Compound  Symmetry  Functional  Remark  Result
Ga3Ca3SbSi2O14  P321, #150  r²SCAN  signs depend on the cell's orientation  piezoelectric constant e11 -0.32 C/m2; piezoelectric constant e14 1.13 C/m2
GaZnON  Pmc21, #26  r²SCAN  signs depend on the cell's orientation  piezoelectric constant e15 -0.26 C/m2; piezoelectric constant e24 -0.44 C/m2; piezoelectric constant e31 -0.40 C/m2; piezoelectric constant e32 -0.42 C/m2; piezoelectric constant e33 1.10 C/m2
Cu2SrGeSe4  Ama2, #40  r²SCAN  signs depend on the cell's orientation  piezoelectric constant e15 0.07 C/m2; piezoelectric constant e24 -0.03 C/m2; piezoelectric constant e31 0.23 C/m2; piezoelectric constant e32 -0.26 C/m2; piezoelectric constant e33 -0.04 C/m2
CdMgSe2  P-4m2, #115  r2SCAN+rVV10 and r2SCAN  signs depend on the cell's orientation  piezoelectric constant e15 -0.23 C/m2; piezoelectric constant e31 -0.25 C/m2
AlPO4 (aluminum phosphate)  C2, #5  r²SCAN  signs depend on the cell's orientation  piezoelectric constant e14 0.00 C/m2; piezoelectric constant e16 -0.03 C/m2; piezoelectric constant e21 -0.01 C/m2; piezoelectric constant e22 0.06 C/m2; piezoelectric constant e23 0.02 C/m2; piezoelectric constant e25 0.02 C/m2
Al3AsTe3  Cm, #8  r2SCAN+rVV10 and r2SCAN  signs depend on the cell's orientation  piezoelectric constant e31 0.08 C/m2; piezoelectric constant e32 0.09 C/m2; piezoelectric constant e33 0.05 C/m2; piezoelectric constant e35 -0.04 C/m2
trigonal Mn3B7O13F boracite  -  r2SCAN+U and HSE06  signs depend on the cell's orientation  piezoelectric constant e15 -0.12 C/m2; piezoelectric constant e22 0.20 C/m2; piezoelectric constant e31 0.06 C/m2; piezoelectric constant e33 0.50 C/m2
MgCa2SbAs  Cmc21, #36  r2SCAN+rVV10 and r2SCAN  signs depend on the cell's orientation  piezoelectric constant e15 0.09 C/m2; piezoelectric constant e24 -0.27 C/m2; piezoelectric constant e31 0.23 C/m2; piezoelectric constant e32 -0.39 C/m2; piezoelectric constant e33 0.10 C/m2